crystal	symmetry	case	method	remark	result
Rb2MnBr4	Fmmm	-1% uniaxial strain along [001]	PBEsol+DMFT	-	largest paramagnetic-state d-shell local moment at long times 4.853 μB; largest instantaneous d-shell magnetic moment 4.867 μB
Ca2RuNbO6	C2/m	-	PBEsol+DMFT	-	largest paramagnetic-state d-shell local moment at long times 0.883 μB; largest instantaneous d-shell magnetic moment 1.389 μB
Co1 Te5	#65	-	PBEsol+DMFT	-	largest paramagnetic-state d-shell local moment at long times 0.356 μB; largest instantaneous d-shell magnetic moment 1.351 μB; quasiparticle mass enhancement 1.286
Co2 Ir6 Ni1	#69	same cell size and shape as Co2Pt6Ni	PBEsol+DMFT	-	largest paramagnetic-state d-shell local moment at long times 0.889 μB; largest instantaneous d-shell magnetic moment 1.690 μB; quasiparticle mass enhancement 1.801
Fe1 Ge1 Pb1	#46	-	PBEsol+DMFT	-	largest paramagnetic-state d-shell local moment at long times 1.785 μB; largest instantaneous d-shell magnetic moment 2.328 μB; quasiparticle mass enhancement 4.636
Ni6Ge2Si	P-62m	-	PBEsol+DMFT	-	largest paramagnetic-state d-shell local moment at long times 0.043 μB; largest instantaneous d-shell magnetic moment 0.977 μB; quasiparticle mass enhancement 1.263
K2NiF4-type Sr2MoO4	-	uniaxially strained by +1% along [001]	PBEsol+DMFT	-	largest paramagnetic-state d-shell local moment at long times 0.798 μB; largest instantaneous d-shell magnetic moment 1.832 μB; quasiparticle mass enhancement 1.940
Cr1 Fe3	#194	-	PBEsol+DMFT	-	largest paramagnetic-state d-shell local moment at long times 0.351 μB; largest instantaneous d-shell magnetic moment 2.000 μB; quasiparticle mass enhancement 1.500
O8 Sb1 Ti3 Zn2	#166	same cell size and shape as Zn2SbNi3O8	PBEsol+DMFT	-	largest paramagnetic-state d-shell local moment at long times 0.395 μB; largest instantaneous d-shell magnetic moment 1.356 μB; quasiparticle mass enhancement 1.741
Cr1 Ga3 Mn2	#123	-	PBEsol+DMFT	not the ground state	largest paramagnetic-state d-shell local moment at long times 3.349 μB; largest instantaneous d-shell magnetic moment 3.636 μB
Co1 Ir1 Sc4	#123	-	PBEsol+DMFT	-	largest paramagnetic-state d-shell local moment at long times 0.401 μB; largest instantaneous d-shell magnetic moment 1.455 μB; quasiparticle mass enhancement 1.214
La3 N6 Ni2	#139	-	PBEsol+DMFT	-	largest paramagnetic-state d-shell local moment at long times 0.000 μB; largest instantaneous d-shell magnetic moment 1.106 μB; quasiparticle mass enhancement 1.036
N6 Ta1 Ti1 W4	#187	-	PBEsol+DMFT	-	largest paramagnetic-state d-shell local moment at long times 0.054 μB; largest instantaneous d-shell magnetic moment 1.446 μB; quasiparticle mass enhancement 1.017
Fe1 Ni1 O6 Ti2	#146	-	PBEsol+DMFT	-	largest paramagnetic-state d-shell local moment at long times 3.805 μB; largest instantaneous d-shell magnetic moment 3.834 μB
TiCo6Al6	Immm	+2% biaxial strain in the (001) plane	PBEsol+DMFT	-	largest paramagnetic-state d-shell local moment at long times 0.490 μB; largest instantaneous d-shell magnetic moment 1.690 μB; quasiparticle mass enhancement 1.647
Na2SiMoN4	I-4	+4.5% biaxial strain in the (001) plane	PBEsol+DMFT	-	largest paramagnetic-state d-shell local moment at long times 0.000 μB; largest instantaneous d-shell magnetic moment 1.653 μB
Cu1 Te2 Ti6	#189	-	PBEsol+DMFT	-	largest paramagnetic-state d-shell local moment at long times 0.178 μB; largest instantaneous d-shell magnetic moment 1.685 μB; quasiparticle mass enhancement 1.240
Co2 Pt1	#164	biaxial ε∥ = +1%, (0001) plane	PBEsol+DMFT	-	largest paramagnetic-state d-shell local moment at long times 1.038 μB; largest instantaneous d-shell magnetic moment 1.710 μB; quasiparticle mass enhancement 2.514
Ta3Ni4	I4/mmm	+2% uniaxial strain along [100], other dimensions held	PBEsol+DMFT	-	largest paramagnetic-state d-shell local moment at long times 0.046 μB; largest instantaneous d-shell magnetic moment 1.045 μB; quasiparticle mass enhancement 1.139
C14H24N2NiO15P4	#15	pressurized to 1 GPa	PBEsol+DMFT	-	largest paramagnetic-state d-shell local moment at long times 1.839 μB; largest instantaneous d-shell magnetic moment 1.885 μB
C2 Co1 O6 Pb1	#166	-	PBEsol+DMFT	-	largest paramagnetic-state d-shell local moment at long times 2.846 μB; largest instantaneous d-shell magnetic moment 2.874 μB
Co3 Mn1 Sc2	#65	same cell size and shape as Sc2MnRh3	PBEsol+DMFT	-	largest paramagnetic-state d-shell local moment at long times 3.564 μB; largest instantaneous d-shell magnetic moment 3.720 μB
B4 Co1 Fe2 Ni1	#8	-	PBEsol+DMFT	-	largest paramagnetic-state d-shell local moment at long times 0.682 μB; largest instantaneous d-shell magnetic moment 1.804 μB; quasiparticle mass enhancement 2.236
Pd7 Ta1	#139	-	PBEsol+DMFT	-	largest paramagnetic-state d-shell local moment at long times 0.045 μB; largest instantaneous d-shell magnetic moment 0.758 μB; quasiparticle mass enhancement 1.065